- cubic P4Sb2Zn3 [P-43m]: MACE-MPA-0 (machine-learned potential) bulk modulus 53 GPa
- monoclinic CoIrMn2 [C2/m], 7.5 GPa: DFT (r2SCAN) (remark: not the ground state) DOS near E_F (about ±0.2 eV) 1.098 states/eV per atom, mean carrier speed at the Fermi energy 2.994 10⁵ m/s, spin polarization ratio near the Fermi energy -7.39 %, highest spin moment of any atom 2.023 Bohr magnetons
- rhombohedral LiO2V [R-3m], -1% uniaxial strain parallel to [0001]: DFT-PBEsol DOS near E_F (about ±0.2 eV) 0.524 states/eV per atom, mean carrier speed at the Fermi energy 2.864 10⁵ m/s, E(ε) − E(0) 0.699 meV/atom, uniaxial stress (tension positive) -2.457 GPa
- monoclinic dilithium carbonate [C2/m]: DFT (LDA) (remark: doubtful: it includes the strain energy of another functional's geometry) formation enthalpy -2.04 eV per atom; vs expt.: Li2CO3 (C2/c): formation enthalpy = -1215 kJ/mol (298 K)
- tetragonal BO4V [I-4], 4 GPa: GW (G₀W₀@PBEsol) calculated direct band gap 5.362 eV
- GeSiN2O [Cc], +1% uniaxial strain along [010]: DFT-PBEsol static ε_r 6.8
- HfPtS4 [P3m1]: r²SCAN+D3(BJ) bulk modulus 45 GPa
- rhombohedral potassium metaniobate [R3m]: MACE-MPA-0 (machine-learned potential) energy per atom referenced to the Amm2 structure -0.01 meV/atom